Crystal  Space group  Method  Result
monoclinic Ta3W6Mo  P21/m, no. 11  r²SCAN  formation enthalpy -0.10 eV per atom
monoclinic Ag2CuP2O7  C2/c, no. 15  r²SCAN  bulk modulus B0 57 GPa